Computed values

At the HSE06 level, an O vacancy with added 2 F near the interface of orthorhombic Hf0.5Zr0.5O2(100) on amorphous SiO2 (orthorhombic Hf0.5Zr0.5O2 side, distance to interface 1 = 0.7 Å) (remark: one site in one model; not checked against measurements) shows a passivation reaction energy (negative if exothermic) exchanging atoms with F2 molecules (Fermi level at mid-gap of orthorhombic Hf0.5Zr0.5O2) of -6.14 eV and a passivation reaction energy (negative if exothermic) from 2 HF, releasing H2 (Fermi level at mid-gap of orthorhombic Hf0.5Zr0.5O2) of -0.33 eV.

According to PBEsol, the loosely packed step along the [11-2] direction on the (111) facet of NiSi2 (CaF2-type, unreconstructed vicinal (021), 3.8 Å wide terraces terminated by a complete Si-Ni-Si trilayer, monolayer-high step, lowest-energy edge (PBEsol, midpoint of the chemical potential range), 1 extra Si per period beyond the bulk and terrace composition, least coordinated atom Si (CN = 6), at the Ni site with CN = 6 within 2.80 Å) has an outward relaxation perpendicular to the vicinal surface relative to the bulk-terminated position of -0.08 Å, an average relative bond-length change Δd/d_bulk of 0.0 % and an occupied d-band center relative to the Fermi level of -2.72 eV.

At the r2SCAN level, an In atom (neighbours O at 2.07, 2.10, 2.30, 2.34 and 2.61 Å; nearest metal Ga at 3.04 Å; 2.12 Å from the defect) with the most spin in its sphere at an O vacancy holding two H (charge +1; as H2; the missing O was bonded to 2 In and 1 Ga; nearest metals In at 2.1 Å, Ga at 2.3 Å, In at 3.0 Å, Ga at 3.7 Å and Ga at 3.8 Å) in InGaZnO4 in the amorphous phase (remark: a learned potential made the glass; it may ionize in a larger cell; this form is never the stable one in HSE06) shows an integrated s spin density within the atom's PAW sphere of 0.184 electrons, a p-orbital spin population in the atom's PAW sphere of 0.079 electrons and a nd↑ − nd↓ in the atom's PAW sphere of -0.004 electrons.

According to HSE06, a Se-vacancy complex (Se_Si–v_Si) in Si (0 charge state, spin-1, near-C_3v symmetry) (remark: such values missed their lab check; the ground state is unsure; not corrected for spin contamination) has an electron spin dipole-dipole part of the fine-structure parameter D of 726 MHz and a magnitude of the zero-field splitting parameter E (spin-spin contribution only) of 0.00 MHz.

According to PBEsol ΔSCF on r2SCAN+rVV10 geometries, an N atom (in C6H18HfN3; bonded to 2 C and Hf; accepting an H bond from N; one of 3 alike) of the adsorbed product of the step N-H* + HfCp(NMe2)3 → N-Hf(NMe2)3* + CpH on β-Si3N4 (0001) facet functionalized with NH2 at 6.0/nm² and NH at 6.0/nm² (surface coverage 0.67 nm⁻²) (remark: its lab check passed, but had no case like this; the product may have lower forms) has a binding energy Eb of the nitrogen 1s level with respect to the vacuum level of the surface without adsorbates (calibrated to one measured line) of 401.51 eV and a ΔEB(N 1s) relative to the substrate line of 0.96 eV.

At the ωB97M-V//ωB97X-D3(BJ) level, the gas-phase ion-pair formation e⁻ + SiF2(OEt) → SiF2⁻ + OEt⁺ (rearranged) + e⁻ (remark: not checked against measurements) shows a 0 K thermochemical limit for the reaction of 8.68 eV.

According to PBE0-D3(BJ)//ωB97X-D3(BJ), Cl atom loss from gaseous AlCl2(SH) to form AlCl(SH) (remark: not checked against measurements) has a bond dissociation energy (BDE) at 0 K of 4.84 eV.

According to transition-state theory on rev-vdW-DF2//r2SCAN+rVV10, the reaction O-H* + SiPh(OMe)3 → O-SiPh(OMe)2* + MeOH (first ligand exchange) on amorphous SiO2 with 4.1×10¹⁴ OH/cm² (slab model with a 1.45 nm² lateral cell) (remark: r2SCAN+rVV10 missed its lab check on barriers; one patch of a glass that a learned potential made) has a log k (base 10, s⁻¹) referenced to the adsorbed state, T = 100 °C of -4.6, a log k (base 10, s⁻¹) referenced to the adsorbed state, T = 200 °C of -1.0, a log k (base 10, s⁻¹) referenced to the adsorbed state, T = 300 °C of 1.3 and a log k (base 10, s⁻¹) referenced to the adsorbed state, T = 400 °C of 3.0.

According to r2SCAN, oxygen vacancy (V_O) in amorphous indium zinc oxide with In:Zn = 1:3 (mean of O bonded to 2 In and 2 Zn) (remark: a learned potential made the glass; not checked against measurements) has an E − ⟨E⟩ over O sites at q = +2 of 0.10 eV.

According to rev-vdW-DF2, the reaction 2 Ru(Me-amd)2(CO)2(g) + 4 SiHCl3(g) → Ru2Si3(s) + SiCl4(g) + 4 CH3NCCH2(g) + 4 HCN(g) + 4 CO(g) + 4 H2(g) + 8 HCl(g) (Me-amd: N,N'-dimethylacetamidinate) (remark: this method missed its lab check, putting depositions too far uphill) has an electronic reaction energy ΔEr of 20.90 eV, a thermodynamic driving force as ΔG of reaction at 200 °C, each gas at 1 bar of 5.77 eV, a thermodynamic driving force as ΔG of reaction at 300 °C, each gas at 1 bar of 3.09 eV and a thermodynamic driving force as ΔG of reaction at 400 °C, each gas at 1 bar of 0.40 eV.

At the RPBE//r2SCAN+rVV10 level, the reaction BH3(g) → BH2* + H* (dissociative adsorption; BH2 goes to the C atom and H to the Si atom) at an atom of a step's edge and the lower terrace's nearest (bare Si and bare C) on otherwise H-passivated 4H-SiC(000-1) surface with bilayer-high steps (slab model with a 2.62 nm² lateral cell) (remark: not checked against measurements) shows a reaction energy from separated reactants to product of -3.06 eV.

At the CCSD(T)//PBE0-D3(BJ) level, the gas-phase reaction AsCl2(OtBu) → AsCl2 + OtBu (remark: not checked against measurements) shows an enthalpy of bond dissociation at 298 K of 307.9 kJ/mol.